First-principles data

Formula & Case & Functional & Remark & E$_{B}$(Hf 4f7/2) − E$_{B}$(substrate Hf 4f7/2) [eV] \\
\hline
pristine monoclinic HfO$_{2}$($\bar{1}$11) & surface Hf atom (bonded to 6 O, and to Cl of the adsorbate; 1.4 Å below the adsorbate-free surface's top heavy atom; one of 4 alike) beside intact adsorbed HfCl4, coverage 0.76 × 10¹⁴ cm⁻² & HSE06 ΔSCF on r2SCAN+rVV10 geometries & its lab check passed, but had no case like this; partly dissociated, with a bond stretched by over 18%; less sure for a transition metal in a compound & 0.05 \\